Calculated properties

PBEsol, with faces that a learned potential relaxed and DFT didn't predicts that Ba3 Be1 O5 (space group P2_1, #4) has an E_f (5 nm NP, from slabs relaxed by MLIP, not DFT) of -2.319 eV per atom.
r²SCAN+rVV10 predicts that Ca1 N7 O1 Y6 Zr1 (space group P4/mmm, #123) has a volumetric mass density of 5.74 g/cm^3, a signed distance to the hull of all other phases (positive above) of 31 meV/atom, a cohesive energy (E_coh) of 6.59 eV per atom and a DOS at the Fermi level of 0.10 per eV per atom.
r²SCAN predicts that B14 In11 O42 Th2 Tl1 (space group R-3, #148) has a volumetric mass density of 5.75 g/cm^3 and a cohesive energy (E_coh) of 5.94 eV per atom.
HSE gives hexagonal La2O3 (space group P-3m1) a calculated Eg (direct) of 5.40 eV, a volumetric mass density of 6.62 g/cm^3 and a signed distance to the hull of all other phases (positive above) of 19 meV/atom. Measurements on La2O3 (P-3m1) find a density of 6.58 g/cm³. Measurements on La2O3 (C-form, Ia-3) find an optical gap of 5.6 eV (film, onset of strong absorption, UV absorption edge).
r²SCAN+rVV10 gives NaZr2BTe2 (space group P-3m1) an E_form of -0.94 eV per atom.
r²SCAN gives Li13 Nb16 O32 (space group P-3m1, #164) a weighted surface energy of the Wulff shape of 0.57 J/m2, a fraction of the Wulff shape covered by the predominant {hkl} family of 77 %, a particle flatness (Wulff model) of 6.2, an elongation of the equilibrium crystal shape of 1, a sphericity of the Wulff shape of 0.55 and a formation energy of a 5 nm nanoparticle of -2.511 eV per atom.
HSE06, as a correction to r²SCAN+rVV10 gives Cd3 Cl1 H1 S3(001) (space group Pm, #6) (remark: from the mean of two unlike faces) a HSE06 E_vac − E_VBM at the most stable surface of 7.22 eV and a depth of the HSE06 conduction band minimum below the vacuum level of 4.47 eV.
GGA-PBEsol predicts that He at an interstitial site in C1 Pd1 Zr2 (space group Cmcm, #63) has an interstitial helium binding energy of -1.67 eV, an effective volume of one added helium atom of 5.8 Å³ and a change in total magnetic moment of the cell on adding one He atom of 0.00 Bohr magnetons.
r²SCAN predicts that As1 B2 Ca6 O6 Sb1 (space group P-3m1, #164) has an E_form of -2.62 eV per atom.
r²SCAN gives As1 Cu3 Mo1 Se3 (space group Cmc2_1, #36) a mean atomic volume of 21.8 Å³/atom.
r²SCAN predicts that Ag1 Hg3 Pd4(301) (space group P4/mmm, #123) has a surface energy per unit area of 1.07 J/m2.
r²SCAN predicts that CsNa2BO3 (space group Pmmn) has a volumetric mass density of 2.83 g/cm^3, a signed distance to the hull of all other phases (positive above) of 158 meV/atom and a cohesive energy (E_coh) of 4.48 eV per atom.